* 2H-MoS$_2$ (No. 194), Nb dopant on a Mo site paired with a Cl dopant on a S site (Nb$_{Mo}$–Cl$_{S}$), 2H polytype, at the measured lattice, charge 0: DFT (r2SCAN) (remark: such values missed their lab check, which had only other elements) initial-state shift in S 2p core-electron binding energy (ΔCEBE) from its perfect-crystal value, for a single atom 2.5 Å from the defect center -0.22 eV, initial-state S 2p core-level shift (CLS) in binding energy vs. pristine bulk, mean over 2 atoms 2.6 Å from the defect centre -0.28 eV, initial-state Mo 3d core-level shift (CLS) in binding energy vs. pristine bulk, mean over 2 atoms 2.6 Å from the defect centre 0.14 eV, mean S 2p BE shift vs. defect-free bulk in the initial-state approximation (2 atoms 3.4 Å from the defect centre, lower-valued of 2 groups at this distance) -0.27 eV, initial-state S 2p core-level binding energy shift relative to the pristine crystal for an atom 3.4 Å from the defect center (higher value of 2 inequivalent site types at that distance) 0.04 eV, initial-state Mo 3d core-level shift (CLS) in binding energy vs. pristine bulk, mean over 2 atoms 3.4 Å from the defect centre -0.08 eV